We ran r²SCAN on the point defect $\mathrm{Sb_{B}}$ in cubic boron monoarsenide (space group F$\bar{4}$3m) and found that its Bader charge of the Sb atom in charge state +2 is 0.57 e, its Bader charge of the Sb atom in charge state +1 is 0.52 e and its Bader charge of the Sb atom in charge state 0 is 0.52 e.
We ran r2SCAN+rVV10 on the reaction Sb (adatom) + P (top layer) → Sb (top layer) + P (adatom) (incorporation of an adatom) on clean InP(110) surface (in-plane supercell area of 1.47 nm²) (remark: charges from the smooth valence density) and found that its Bader charge of the Sb atom (as an adatom) is 0.03 e.
When the point defect $\mathrm{Sb_{Ge}}$ in ordered Ge$_{0.25}$Si$_{0.75}$ (space group P$\bar{4}$m2) (chemically ordered alloy) is calculated with r²SCAN (remark: may be far off, from a poor partition), the Bader charge of the Sb atom in charge state +1 is -0.38 e.
When the point defect $\mathrm{Sb_{In}}$ in bixbyite diindium trioxide (space group Ia$\bar{3}$) (site 8a, first coordination shell 6 × O, average site–O distance 2.18 Å) is calculated with r²SCAN, the Bader charge of the Sb atom in charge state +2 is 3.03 e.